{"formula": "orthorhombic NaPd2B2", "sg": "#70", "xc": "DFT (PBE)", "net magnetization [μB/atom]": 0.00}
{"formula": "cubic RhPtZn2", "sg": "#225", "xc": "DFT (PBE)", "net magnetization [μB/atom]": 0.00}
{"formula": "β-diniobium carbide", "xc": "DFT (r2SCAN)", "net magnetization [μB/atom]": 0.00}
{"formula": "cubic BaSrTiTcO6", "sg": "#216", "xc": "r²SCANh", "net magnetization [μB/atom]": 0.00}
{"formula": "tetragonal Li4Cu2Se3", "sg": "#119", "xc": "r²SCANh", "net magnetization [μB/atom]": 0.00}
{"formula": "hexagonal CePdP", "sg": "#194", "xc": "DFT (r2SCAN)", "net magnetization [μB/atom]": 0.00}
{"formula": "orthorhombic Ca5Ga2As6", "sg": "#55", "xc": "r²SCAN+rVV10", "net magnetization [μB/atom]": 0.00}
{"formula": "SnAs2", "sg": "P-3m1", "xc": "DFT (r2SCAN)", "net magnetization [μB/atom]": 0.00}
{"formula": "hexagonal BaLa2Hg6", "sg": "#191", "xc": "DFT (r2SCAN)", "net magnetization [μB/atom]": 0.04}
{"formula": "triclinic Rb4Fe10O17", "sg": "#2", "xc": "DFT (r2SCAN)", "remark": "the magnetic order is undecided", "net magnetization [μB/atom]": 0.15}
{"formula": "monoclinic Li2CoTcO4", "sg": "#5", "xc": "r²SCAN+U", "net magnetization [μB/atom]": 0.38}
{"formula": "NaCo2O4", "sg": "P21/m", "xc": "DFT (PBEsol)", "remark": "the magnetic order is undecided", "net magnetization [μB/atom]": 0.00}
{"formula": "triclinic Mg(SO3F)2·2H2O", "sg": "#2", "xc": "HSE06+D3", "net magnetization [μB/atom]": 0.00}
{"formula": "trigonal KFe4GaO8", "sg": "#143", "xc": "DFT (r2SCAN)", "net magnetization [μB/atom]": 0.00}
{"formula": "Cu2MnTe2", "sg": "C2/m", "xc": "r²SCAN+rVV10", "net magnetization [μB/atom]": 0.00}
{"formula": "monoclinic LuAlB2O6", "sg": "#15", "xc": "DFT (PBE)", "net magnetization [μB/atom]": 0.00}
{"formula": "tetragonal Ni7Rh8Al", "sg": "#111", "xc": "DFT (r2SCAN)", "net magnetization [μB/atom]": 0.65}
{"formula": "orthorhombic USnTe4", "sg": "#44", "xc": "r²SCAN+rVV10", "remark": "the magnetic order is undecided", "net magnetization [μB/atom]": 0.33}
{"formula": "trigonal Mg5CdSn3", "sg": "#156", "xc": "DFT (r2SCAN)", "net magnetization [μB/atom]": 0.00}
{"formula": "orthorhombic TiIrP", "sg": "#62", "xc": "DFT (r2SCAN)", "net magnetization [μB/atom]": 0.00}
{"formula": "tetragonal BaCrP", "sg": "#129", "xc": "r²SCAN+rVV10", "net magnetization [μB/atom]": 0.00}
{"formula": "β-Fe2O(PO4)", "xc": "hybrid DFT (HSE06)", "net magnetization [μB/atom]": 0.03}
{"formula": "Th2Te5Se", "sg": "Pmmn", "xc": "DFT (r2SCAN)", "net magnetization [μB/atom]": 0.00}
{"formula": "tetragonal potassium tetraperoxoniobate", "sg": "#121", "xc": "DFT (r2SCAN)", "net magnetization [μB/atom]": 0.00}